Simulation summary

| Formula | Symmetry | Functional | Remark | Ratio of bulk modulus to shear modulus | P-wave velocity VP [km s⁻¹] | Shear sound velocity [km s⁻¹] | Mean acoustic wave velocity [km s⁻¹] | Debye characteristic temperature [K] | Minimum phonon thermal conductivity [W m⁻¹ K⁻¹] |
|---|---|---|---|---|---|---|---|---|---|
| BiCrNbO6 | Cmm2, #35 | r2SCAN+U | - | 2.23 | 6.61 | 3.50 | 3.91 | 506 | 1.4 |
| Nb5Te4 | I4/m | r²SCAN | metallic, and in good metals electrons carry most of the heat | 1.96 | 4.08 | 2.25 | 2.51 | 266 | 0.61 |
| ScNiCu2 | I4/mmm, #139 | r²SCAN | metallic, and in good metals electrons carry most of the heat | 3.80 | 4.99 | 2.20 | 2.49 | 313 | 0.94 |
| kesterite Ag2ZnGeS4 | I-4, #82 | r²SCAN | - | 3.54 | 4.41 | 2.00 | 2.25 | 241 | 0.60 |
| SrMg6Ga4 | P-6m2, #187 | r²SCAN | metallic, and in good metals electrons carry most of the heat | 1.62 | 4.90 | 2.86 | 3.17 | 338 | 0.76 |
| SrRh2GaGe | P4/nmm, #129 | r²SCAN | metallic, and in good metals electrons carry most of the heat | 2.61 | 4.74 | 2.39 | 2.68 | 300 | 0.75 |
| ordered Ba0.5Sr1.5Si | Pmc21, #26 | r²SCAN | - | 1.70 | 3.83 | 2.20 | 2.44 | 223 | 0.43 |
| ScCrB4 | Pbam, #55 | r²SCAN | metallic, and in good metals electrons carry most of the heat | 1.01 | 10.8 | 7.05 | 7.73 | 1107 | 3.2 |
| BaPt3Al2 | P6/mmm | r²SCAN | metallic, and in good metals electrons carry most of the heat | 2.10 | 4.31 | 2.32 | 2.59 | 289 | 0.70 |
| MnCo2PtN | P4/mmm, #123 | r²SCAN | metallic, and in good metals electrons carry most of the heat | 2.10 | 5.54 | 2.99 | 3.34 | 442 | 1.3 |
| K3PO4 | Pnma, #62 | r²SCAN | - | 2.01 | 5.19 | 2.84 | 3.16 | 368 | 0.92 |
| Sc3Ru4Sb | R-3m | r²SCAN | metallic, and in good metals electrons carry most of the heat | 2.28 | 5.65 | 2.97 | 3.32 | 391 | 1.0 |
| ordered RuSb1.5As0.5 | Pm, #6 | r²SCAN | - | 1.44 | 5.40 | 3.25 | 3.59 | 392 | 0.89 |
| InNbO4 | P2/c, #13 | r²SCAN | - | 2.68 | 6.62 | 3.31 | 3.71 | 481 | 1.4 |
| BaHfSi3O9 | P-6c2 | r²SCAN | - | 2.08 | 6.36 | 3.45 | 3.85 | 473 | 1.3 |
| Ag2CdSiTe3S | Cm, #8 | r2SCAN+rVV10 | - | 3.29 | 3.43 | 1.59 | 1.80 | 175 | 0.40 |
| Pu2O2S | P-3m1 | r²SCAN | - | 1.99 | 4.13 | 2.26 | 2.53 | 287 | 0.70 |
| TiNi4Ge | C2/m, #12 | r²SCAN | metallic, and in good metals electrons carry most of the heat | 3.26 | 5.80 | 2.71 | 3.05 | 400 | 1.2 |
| Mg2CrPd9 | P4/mmm, #123 | r²SCAN | metallic, and in good metals electrons carry most of the heat | 3.07 | 4.71 | 2.25 | 2.53 | 305 | 0.84 |
| IrGa5 | I4/mcm, #140 | r²SCAN | metallic, and in good metals electrons carry most of the heat | 2.54 | 4.26 | 2.16 | 2.42 | 281 | 0.73 |
| Sc4Pt5Zn | P4/mmm | r²SCAN | metallic, and in good metals electrons carry most of the heat | 3.49 | 4.25 | 1.93 | 2.18 | 252 | 0.68 |
| Y2MgVO6 | P21/c, #14 | r2SCAN+U | - | 1.93 | 7.63 | 4.23 | 4.71 | 629 | 1.8 |
| Y4P3S | I4/mmm, #139 | r²SCAN | metallic, and in good metals electrons carry most of the heat | 1.41 | 6.40 | 3.87 | 4.27 | 451 | 0.99 |
| MgNiGeO4 | Imma, #74 | r2SCAN+U | - | 1.92 | 7.90 | 4.38 | 4.88 | 675 | 2.0 |
| Mo2CrFe3 | R-3m, #166 | r²SCAN | metallic, and in good metals electrons carry most of the heat | 1.92 | 5.71 | 3.16 | 3.52 | 448 | 1.2 |
| CrSnSe3 | P21/m, #11 | r2SCAN+rVV10 | metallic, and in good metals electrons carry most of the heat | 1.85 | 3.42 | 1.92 | 2.13 | 222 | 0.49 |
| Ba5Ru2O9(O2) | C2/c | r²SCAN | - | 2.19 | 4.84 | 2.58 | 2.88 | 344 | 0.89 |
| Na2Sn(BO3)2 | R-3, #148 | r²SCAN | - | 1.87 | 6.39 | 3.57 | 3.97 | 536 | 1.5 |
| Li3DySb2 | P-3m1 | r²SCAN | - | 1.27 | 4.17 | 2.58 | 2.85 | 306 | 0.68 |
| MnCr2S4 | C2/m | r²SCAN | - | 1.57 | 5.80 | 3.40 | 3.77 | 433 | 1.0 |
| Ba2MgFeO6 | Fm-3m, #225 | r2SCAN+U | metallic, and in good metals electrons carry most of the heat | 1.82 | 6.08 | 3.43 | 3.81 | 487 | 1.3 |
| BaMgIn | Pnma | r²SCAN | metallic, and in good metals electrons carry most of the heat | 1.98 | 3.15 | 1.73 | 1.93 | 178 | 0.35 |